Computed values

BaCaOS (P63mc)
functional: PBEsol+U
elastic constant C33: 65.71 GPa
elastic constant C44: 24.37 GPa
ν_VRH: 0.339
isotropic aggregate VP: 4.573 km s⁻¹
speed of sound (shear waves, polycrystal): 2.260 km s⁻¹
Debye characteristic temperature from elastic data: 258.0 K

BiSeO (#139)
functional: GGA-PBEsol
elastic constant C33: 115.4 GPa
elastic constant C44: 5.32 GPa
ν_VRH: 0.382

InAlO3 (R3m)
functional: GGA-PBEsol
elastic constant C33: 324.1 GPa
elastic constant C44: 105.2 GPa
ν_VRH: 0.304
isotropic aggregate VP: 7.390 km s⁻¹
speed of sound (shear waves, polycrystal): 3.920 km s⁻¹
Debye characteristic temperature from elastic data: 587.7 K

Ti2HfNbC4 (#99)
functional: GGA-PBEsol
elastic constant C33: 599.9 GPa
elastic constant C44: 181.8 GPa
ν_VRH: 0.203
isotropic aggregate VP: 8.252 km s⁻¹
speed of sound (shear waves, polycrystal): 5.040 km s⁻¹
Debye characteristic temperature from elastic data: 749.3 K

AgCuCl6 (#149)
functional: GGA-PBEsol
elastic constant C33: 64.99 GPa
elastic constant C44: 13.85 GPa
ν_VRH: 0.369
isotropic aggregate VP: 3.804 km s⁻¹
speed of sound (shear waves, polycrystal): 1.734 km s⁻¹
Debye characteristic temperature from elastic data: 212.8 K

LiBSnO4 (#82)
functional: GGA-PBEsol
elastic constant C33: 102.6 GPa
elastic constant C44: 47.48 GPa
ν_VRH: 0.284
isotropic aggregate VP: 5.629 km s⁻¹
speed of sound (shear waves, polycrystal): 3.089 km s⁻¹
Debye characteristic temperature from elastic data: 459.5 K

Ta2HfC2Si (#107)
functional: HSE06
elastic constant C33: 319.2 GPa
elastic constant C44: 87.28 GPa
ν_VRH: 0.249
isotropic aggregate VP: 5.617 km s⁻¹
speed of sound (shear waves, polycrystal): 3.246 km s⁻¹
Debye characteristic temperature from elastic data: 440.4 K

NbW6 (#166)
functional: GGA-PBEsol
elastic constant C33: 484.6 GPa
elastic constant C44: 158.1 GPa
ν_VRH: 0.291
isotropic aggregate VP: 5.295 km s⁻¹
speed of sound (shear waves, polycrystal): 2.876 km s⁻¹
Debye characteristic temperature from elastic data: 380.0 K

La2PSb (#123)
functional: HSE06
elastic constant C33: 151.8 GPa
elastic constant C44: 28.87 GPa
ν_VRH: 0.240
isotropic aggregate VP: 4.552 km s⁻¹
speed of sound (shear waves, polycrystal): 2.663 km s⁻¹
Debye characteristic temperature from elastic data: 278.8 K

HfIr5Al4 (#123)
functional: GGA-PBEsol
elastic constant C33: 400.1 GPa
elastic constant C44: 121.5 GPa
ν_VRH: 0.282
isotropic aggregate VP: 5.262 km s⁻¹
speed of sound (shear waves, polycrystal): 2.898 km s⁻¹
Debye characteristic temperature from elastic data: 398.4 K

LaCd (#166)
functional: GGA-PBEsol
elastic constant C33: 98.74 GPa
elastic constant C44: 16.41 GPa
ν_VRH: 0.334
isotropic aggregate VP: 3.226 km s⁻¹
speed of sound (shear waves, polycrystal): 1.610 km s⁻¹
Debye characteristic temperature from elastic data: 175.5 K

SrMg2F6 (#162)
functional: vdW-DF3-opt2
elastic constant C33: 86.54 GPa
elastic constant C44: 42.87 GPa
ν_VRH: 0.299
isotropic aggregate VP: 5.821 km s⁻¹
speed of sound (shear waves, polycrystal): 3.117 km s⁻¹
Debye characteristic temperature from elastic data: 432.6 K

TaNbW6 (#123)
functional: GGA-PBEsol
elastic constant C33: 486.3 GPa
elastic constant C44: 119.4 GPa
ν_VRH: 0.307
isotropic aggregate VP: 5.104 km s⁻¹
speed of sound (shear waves, polycrystal): 2.692 km s⁻¹
Debye characteristic temperature from elastic data: 355.3 K

CsHgInCl6 (P312)
functional: GGA-PBEsol
elastic constant C33: 16.52 GPa
elastic constant C44: 5.84 GPa
ν_VRH: 0.358
isotropic aggregate VP: 2.487 km s⁻¹
speed of sound (shear waves, polycrystal): 1.171 km s⁻¹
Debye characteristic temperature from elastic data: 121.5 K

BaSr2Hf3O9 (#123)
functional: GGA-PBEsol
elastic constant C33: 356.9 GPa
elastic constant C44: 82.53 GPa
ν_VRH: 0.249
isotropic aggregate VP: 6.263 km s⁻¹
speed of sound (shear waves, polycrystal): 3.620 km s⁻¹
Debye characteristic temperature from elastic data: 496.2 K

BaLa2Ga3 (P4/mmm)
functional: GGA-PBEsol
elastic constant C33: 66.44 GPa
elastic constant C44: 33.41 GPa
ν_VRH: 0.270
isotropic aggregate VP: 3.514 km s⁻¹
speed of sound (shear waves, polycrystal): 1.972 km s⁻¹
Debye characteristic temperature from elastic data: 216.5 K

Sr2AuO2I (#166)
functional: vdW-DF2
elastic constant C33: 75.87 GPa
elastic constant C44: 12.03 GPa
ν_VRH: 0.333
isotropic aggregate VP: 3.469 km s⁻¹
speed of sound (shear waves, polycrystal): 1.738 km s⁻¹
Debye characteristic temperature from elastic data: 194.1 K

ZrTiAg (#123)
functional: HSE06
elastic constant C33: 141.2 GPa
elastic constant C44: 74.77 GPa
ν_VRH: 0.303
isotropic aggregate VP: 5.015 km s⁻¹
speed of sound (shear waves, polycrystal): 2.667 km s⁻¹
Debye characteristic temperature from elastic data: 331.1 K

Sc3Ru2Cu (#123)
functional: GGA-PBEsol
elastic constant C33: 183.3 GPa
elastic constant C44: 51.49 GPa
free-carrier plasma energy averaged over all directions: 4.905 eV
in-plane Drude plasma frequency: 4.572 eV
c-axis Drude plasma frequency: 5.511 eV
orientation-averaged ρλ product: 11.53 10⁻¹⁶ Ω m²

Ni6GeSi2 (P-6)
functional: GGA-PBEsol
elastic constant C33: 200.2 GPa
elastic constant C44: 105.4 GPa
ν_VRH: 0.346
isotropic aggregate VP: 6.102 km s⁻¹
speed of sound (shear waves, polycrystal): 2.960 km s⁻¹
Debye characteristic temperature from elastic data: 445.7 K

WSi2C3 (#156)
functional: GGA-PBEsol
elastic constant C33: 492.7 GPa
elastic constant C44: 97.96 GPa
ν_VRH: 0.257
isotropic aggregate VP: 7.735 km s⁻¹
speed of sound (shear waves, polycrystal): 4.421 km s⁻¹
Debye characteristic temperature from elastic data: 655.0 K

SrMgAu2Al2 (#164)
functional: GGA-PBEsol
elastic constant C33: 89.37 GPa
elastic constant C44: 26.17 GPa
ν_VRH: 0.277
isotropic aggregate VP: 3.992 km s⁻¹
speed of sound (shear waves, polycrystal): 2.216 km s⁻¹
Debye characteristic temperature from elastic data: 265.2 K

Hf2SnS3Te3 (#156)
functional: r2SCAN+rVV10
elastic constant C33: 34.21 GPa
elastic constant C44: 8.04 GPa
ν_VRH: 0.260

Zn2GeSiN4 (#82)
functional: GGA-PBEsol
elastic constant C33: 278.7 GPa
elastic constant C44: 155.0 GPa
ν_VRH: 0.269
isotropic aggregate VP: 7.839 km s⁻¹
speed of sound (shear waves, polycrystal): 4.410 km s⁻¹
Debye characteristic temperature from elastic data: 662.2 K

LaAgN (#129)
functional: GGA-PBEsol
elastic constant C33: 167.1 GPa
elastic constant C44: 48.25 GPa
free-carrier plasma energy averaged over all directions: 3.691 eV
in-plane Drude plasma frequency: 3.786 eV
c-axis Drude plasma frequency: 3.493 eV
orientation-averaged ρλ product: 26.11 10⁻¹⁶ Ω m²

HfPS (#129)
functional: SG4
elastic constant C33: 217.5 GPa
elastic constant C44: 71.91 GPa
ν_VRH: 0.303
isotropic aggregate VP: 5.187 km s⁻¹
speed of sound (shear waves, polycrystal): 2.756 km s⁻¹
Debye characteristic temperature from elastic data: 364.8 K

Cu2CdCl4 (#111)
functional: GFN1-xTB (tight binding)
elastic constant C33: 33.50 GPa
elastic constant C44: 8.82 GPa
ν_VRH: 0.363
isotropic aggregate VP: 2.796 km s⁻¹
speed of sound (shear waves, polycrystal): 1.296 km s⁻¹
Debye characteristic temperature from elastic data: 150.8 K

LaSc2Ga3 (#123)
functional: HSE06
elastic constant C33: 109.8 GPa
elastic constant C44: 64.81 GPa
ν_VRH: 0.254

TiMoIr3Co3 (#115)
functional: GGA-PBEsol
elastic constant C33: 463.3 GPa
elastic constant C44: 197.1 GPa
ν_VRH: 0.260
isotropic aggregate VP: 6.000 km s⁻¹
speed of sound (shear waves, polycrystal): 3.419 km s⁻¹
Debye characteristic temperature from elastic data: 484.5 K

SnSi3 (#187)
functional: GGA-PBEsol
elastic constant C33: 167.4 GPa
elastic constant C44: 36.09 GPa
ν_VRH: 0.273
Vickers hardness (empirical model): 5.939 GPa
isotropic aggregate VP: 5.893 km s⁻¹
speed of sound (shear waves, polycrystal): 3.292 km s⁻¹

Y2RuNi (P4/mmm)
functional: HSE06
elastic constant C33: 180.1 GPa
elastic constant C44: 39.33 GPa
ν_VRH: 0.287
isotropic aggregate VP: 4.826 km s⁻¹
speed of sound (shear waves, polycrystal): 2.638 km s⁻¹
Debye characteristic temperature from elastic data: 326.4 K

Hf3AgGa2 (#123)
functional: optPBE-vdW
elastic constant C33: 170.5 GPa
elastic constant C44: 71.94 GPa
ν_VRH: 0.314
isotropic aggregate VP: 3.891 km s⁻¹
speed of sound (shear waves, polycrystal): 2.027 km s⁻¹
Debye characteristic temperature from elastic data: 253.8 K